{"formula": "a-In-Zn-O (cation ratio In:Zn = 1:3)", "case": "O atom (of a hydroxyl; neighbours Zn at 2.03 Å (which has 4 O), Zn at 2.11 Å (3 O), Zn at 2.16 Å (4 O); H at 0.969 Å; 0.97 Å from the defect) at interstitial H (charge -1; as a hydroxyl; nearest metals Zn at 2.4 Å, Zn at 2.4 Å, Zn at 2.7 Å, Zn at 2.8 Å and Zn at 2.9 Å)", "xc": "DFT-r2SCAN", "remark": "not checked against measurements; a learned potential made the glass; it may ionize in a larger cell; metals trap two of the electrons, and in HSE06 such forms are almost never as stable as charge +1; includes a lasting rearrangement of the glass; without the cell's charged background, about 0.2 eV higher per unit of positive charge; with the core hole its sign may differ", "initial-state O 1s binding-energy shift (relative to its element's mean in the defect-free film) [eV]": 0.81, "initial-state O 1s binding-energy shift (relative to the same atom without the defect) [eV]": 0.59}
{"formula": "amorphous multicomponent oxide with In, Ga and Zn cations in a mole ratio of 2:3:1", "case": "O atom (bonded to 2 In and 1 Ga; 3.84 Å from the defect) at interstitial H (charge +1; as a hydroxyl; nearest metals Ga at 2.5 Å, In at 2.7 Å, In at 2.9 Å, Zn at 3.1 Å and Ga at 3.1 Å)", "xc": "DFT-r2SCAN", "remark": "not checked against measurements; a learned potential made the glass; without the cell's charged background, about 0.2 eV higher per unit of positive charge; with the core hole its sign may differ", "initial-state O 1s binding-energy shift (relative to its element's mean in the defect-free film) [eV]": -0.26, "initial-state O 1s binding-energy shift (relative to the same atom without the defect) [eV]": 0.14}
{"formula": "a-In-Zn-O (cation ratio In:Zn = 2:1)", "case": "O atom (bonded to 3 In and 1 Zn; 3.14 Å from the defect) at an O vacancy with one H 2.7 Å away (charge -1; as H on metal; the missing O was bonded to 3 In and 1 Zn; the metals nearest to the vacant site are In at 1.5 Å, In at 2.1 Å, Zn at 2.2 Å, In at 2.4 Å and In at 3.7 Å)", "xc": "DFT-r2SCAN", "remark": "not checked against measurements; a learned potential made the glass; it may ionize in a larger cell; metals trap two of the electrons, and in HSE06 such forms are almost never as stable as charge +1; without the cell's charged background, about 0.2 eV higher per unit of positive charge; with the core hole its sign may differ", "initial-state O 1s binding-energy shift (relative to its element's mean in the defect-free film) [eV]": -0.09, "initial-state O 1s binding-energy shift (relative to the same atom without the defect) [eV]": 0.10}
{"formula": "a-Ga-Zn-O (cation ratio Ga:Zn = 1:2)", "case": "O atom (bonded to 1 Ga and 3 Zn; to 1 Ga and 2 Zn without the defect; 2.70 Å from the defect) at interstitial H (charge -1; as a hydroxyl; nearest metals Zn at 2.2 Å, Zn at 2.4 Å, Zn at 2.4 Å, Zn at 2.5 Å and Zn at 2.6 Å)", "xc": "DFT-r2SCAN", "remark": "not checked against measurements; a learned potential made the glass; metals trap two of the electrons, and in HSE06 such forms are almost never as stable as charge +1; includes a lasting rearrangement of the glass; without the cell's charged background, about 0.2 eV higher per unit of positive charge; with the core hole its sign may differ", "initial-state O 1s binding-energy shift (relative to its element's mean in the defect-free film) [eV]": 0.09, "initial-state O 1s binding-energy shift (relative to the same atom without the defect) [eV]": -0.11}